Task: estimate the HSE06 result for intermetallic Cu₂Bi (No. 194).
Answer: calculated E_gap 0.00 eV

Q: What does DSH give for C₈H₈OS₂ (No. 2)?
A: The calculated E_gap is 4.10 eV.

Q: What does PBEsol give for intermetallic MgHfRh₄Zn₂ (No. 123) (P4/mmm ordered phase, 67% dissimilar pairs)?
A: The calculated E_gap is 0.00 eV.

Q: What does GW (G0W0 from HSE06) give for 2H-YCuO₂?
A: The calculated E_gap is 4.25 eV.
Experiment gives YCuO2 (phase not stated) an optical gap of 3.5 eV.

Q: What does HSE06 give for CoPtBr₆ (cobalt platinum bromide) (No. 12) (opposite spins on successive (110) layers)?
A: The calculated E_gap is 2.23 eV.

Q: What does DD-PBE0 give for MgLa2GeO6 (R-3) (-3% biaxial strain in the (0001) plane)?
A: The calculated E_gap is 6.25 eV.

Task: estimate the HSE06 result for intermetallic LaGa₂ (No. 227).
Answer: calculated E_gap 0.00 eV
Experimentally, LaGa2 (P6/mmm) has a band gap of 0 eV (a metal, no gap).

Q: What does PBEsol+DMFT give for Mn3Ir4Ga (Pmmm) (-0.8% biaxial strain in the (001) plane)?
A: The calculated E_gap is 0.00 eV.

Task: estimate the evGW0@PBEsol result for C₁₀H₁₀Br₂CdN₆O₂ (No. 2).
Answer: calculated E_gap 4.96 eV

Task: estimate the r²SCAN+D3(BJ) result for In₃As₂Sb (No. 164) (ε_[0001] = -2.4%, uniaxial).
Answer: calculated E_gap 0.00 eV

Q: What does GW (G0W0 from r²SCAN) give for Cd₅HgS₃TeSe₂ (No. 8) (under biaxial strain of -2.4% in the (001) plane, other dimensions fixed)?
A: The calculated E_gap is 1.18 eV.

Task: estimate the TPSS result for CsPdAu₃C₆N₆ (No. 149).
Answer: calculated E_gap 0.00 eV

Task: estimate the HISS result for NbTe₂ (niobium telluride) (No. 187) (ε_[11̄00] = -1%, uniaxial).
Answer: calculated E_gap 0.00 eV
Measurements on unstrained NbTe2 (phase not stated) find a band gap of 0 eV (metallic, no gap).

Task: estimate the HSE06 result for FePt2Ni4 (C2/m).
Answer: calculated E_gap 0.00 eV

Task: estimate the rSCAN result for Sc₂TiN₃ (scandium titanium nitride) (No. 164).
Answer: calculated E_gap 0.00 eV

Q: What does r²SCAN give for C₁₄H₁₂N₂O₄ (No. 2)?
A: The calculated E_gap is 3.18 eV.